formula & space group & case & functional & remark & result \\
\hline
SnPt3S8 & P-3m1 & sheet, 1 layer & PET-OMat-S+D3(BJ) (machine-learned potential) & - & formation energy -0.39 eV/atom \\
Hf3TiC4 & R-3m & P substituting for C (next to 3 Hf and 3 Ti), 1 in 16 & DFT-PBE & - & substitution energy 0.21 eV \\
Pd2Ni3 & Immm & (001) surface, 6.8 Å film & DFT-PBE & - & work function 4.58 eV \\
YMnSi & #129 & (100) face, d$_{slab}$ = 5.8 Å & DFT-PBEsol & - & mean distance to the nearest neighbour 2.520 Å; distance between the film's outermost nuclei 3.978 Å; shortest distance between two atoms 2.346 Å \\
NiHfO3 & R-3 & - & DFT (r2SCAN) & - & shear modulus (Hill average) 75.78 GPa; Young's modulus (Hill average) 199.6 GPa; elastic constant C11 309.9 GPa; elastic constant C12 174.7 GPa; elastic constant C13 111.6 GPa; elastic constant C33 250.3 GPa \\
Bi$_2$ScSbS$_3$Te$_3$ & #8 & - & PBE+D3(BJ) & - & formation energy -0.60 eV/atom \\
VW2Si6 & Immm & - & DFT (r2SCAN) & doubtful: it includes the strain energy of another functional's geometry & formation energy -0.34 eV/atom \\
Be$_3$ZnSTe$_3$ & #160 & - & PBEsol+D3(BJ)+U & - & hole mass (harmonic mean over directions) 0.305 m_e \\
tetragonal Pt$_3$Al & #127 & point defect Ni$_{Pt}$ (site 1 of 3), sublattice concentration 1/24 & DFT-PBEsol & - & lattice constant a 5.416 Å; lattice constant c 7.858 Å; mean distance from the doped site to its 12 nearest neighbours 2.674 Å; change in volume per atom -0.969 % \\
B20 RuSi & - & (001) face, d$_{slab}$ = 9.5 Å & hybrid DFT (HSE06) & - & work function 4.82 eV \\
ordered Bi$_2$S$_{1.5}$Te$_{1.5}$ & #12 & - & PET-OMAD-S+D3(BJ) (machine-learned potential) & - & bulk modulus 42 GPa \\
PdPt$_5$Ge$_3$ & #38 & (010) face, d$_{slab}$ = 17.3 Å & DFT-PBEsol & - & surface energy 1.59 J/m2 \\
ordered Hf$_{0.5}$Ti$_{0.5}$N & #123 & point defect P$_{N}$ (next to 2 Hf and 4 Ti), 25% P doping & DFT-PBE & - & density of states within about 0.4 eV of the Fermi level 0.502 states/eV per atom \\
GaAlSb2 & R3m & (11-20) surface, 8.7 Å film & AM05 & doubtful: it includes the strain energy of another functional's geometry & surface energy 0.53 J/m2 \\
Al$_2$Cu & - & thin (001)-oriented layer, t$_{film}$ ≈ 13 Å, surface ∥ parent {111}_cubic, outermost Cu → Rh & DFT-PBEsol & - & density of states within about 0.2 eV of the Fermi level 0.397 states/eV per atom \\
PtAu & P4/mmm & - & DFT (r2SCAN) & - & density of states within about 0.4 eV of the Fermi level 0.713 states/eV per atom; energy of mixing from Pt and Au in the Fm-3m structure 72.36 meV/atom \\
TiSi & Cmmm & Zr substituting for Ti, under +1.2% of biaxial strain in the (100) plane, 1 in 16 & DFT-PBEsol & - & lattice constant a 3.610 Å; lattice constant b 4.176 Å; lattice constant c 3.831 Å; mean distance from the doped site to its 12 nearest neighbours 2.809 Å; change in volume per atom 1.095 % \\
PdTeSe & #14 & (010) face, d$_{slab}$ = 9.6 Å & DFT-PBE & - & work function 4.78 eV \\
MgZnO2 & Cmmm & (010) surface, 11.8 Å film & DFT-PBE & - & surface energy 3.05 J/m2 \\
CoNiAs$_2$ & #51 & - & PET-OMat-S (machine-learned potential) & - & volume 14.1 Å³/atom \\
In$_3$AsSb$_2$ & #44 & (010) face, d$_{slab}$ = 20.3 Å & PBE+D3(BJ) & - & electron affinity 4.43 eV \\
ordered Mg$_{0.2}$Zn$_{0.8}$O & #160 & neutral point defect V$_{Zn}$ (site 2 of 4), 30-atom simulation cell & rSCAN & - & net spin moment of the cell 1.932 μB; largest spin moment on one atom 0.250 μB \\
Ba$_2$NbRuO$_6$ & #225 & - & DFT (r2SCAN) & - & bulk modulus 181 GPa \\
ordered Ge$_{0.5}$Si$_{0.5}$SSe & #5 & neutral point defect V$_{Si}$, 30-atom simulation cell & HSE06@PBE & - & calculated widest gap near the Fermi level 1.599 eV; calculated gap between filled and empty levels 1.599 eV \\